Computed values

## monoclinic In2Te (C2/m, #12), -4.5% biaxial strain in the (001) plane
r2SCAN meta-GGA results
remark: doubtful
energy relative to the unstrained cell: 20.02 meV/atom
mean in-plane stress, positive in tension: -1.011 GPa

## CsAuZnTeSe (C2/m)
PET-MAD-S 1.6 (machine-learned potential) results
transverse speed of sound in a polycrystal: 1.149 km/s
elastic Debye temperature: 120.5 K

## tetragonal La2AuAl7 (P4mm, #99)
DFT (PBEsol) results
phonon-limited resistivity at 300 K: 40.1 μΩ cm

## monoclinic Na5LiO6 (Cm, #8)
DFT (PBEsol) results
remark: doubtful
hole mass (harmonic mean over directions): 3.980 m_e

## tetragonal Ti3Nb2Pd (P4/mmm, #123)
DFT (PBEsol) results
volume: 16.2 Å³ per atom

## trigonal HfZr2SiC4 (P3m1, #156)
r2SCAN meta-GGA results
volume: 14.8 Å³ per atom

## Ge2Si3 (Imma)
PET-OMAD-S (machine-learned potential) results
volume: 21.0 Å³ per atom

## trigonal MgZn2Te3 (P31m, #157)
DFT (PBEsol) results
volume: 29.7 Å³ per atom

## hexagonal TiZn3 (P63/mmc, #194)
DFT (PBEsol) results
density of states within about 0.2 eV of the Fermi level: 0.496 states/eV per atom

## BaSrTa2O6 (P4/mmm)
MACE-MPA-0 (machine-learned potential) results
lowest optical phonon at the zone centre (negative if imaginary): 60.59 cm⁻¹

## cubic ReMn2Ga (Fm-3m, #225)
MACE-MPA-0 (machine-learned potential) results
formation energy: -0.04 eV per atom

## tetragonal Ga4SnSb2S (I-42m, #121)
r2SCAN0 results
calculated smallest direct gap: 1.445 eV

## trigonal TaVN (P-3m1, #164), on the lattice of TaNbN
OFR2 results
density of states within about 0.2 eV of the Fermi level: 0.613 states/eV per atom

## trigonal CdBeSSe (P3m1, #156)
PET-MAD-S 1.6 (machine-learned potential) results
remark: without LO-TO splitting
highest zone-center phonon: 632 cm⁻¹

## CsLiZnSe2 (I-4m2)
DFT (PBEsol) results
static dielectric constant: 10.2

## hexagonal Sc4O2SbTe (P-6m2, #187)
r2SCAN meta-GGA results
volume: 17.0 Å³ per atom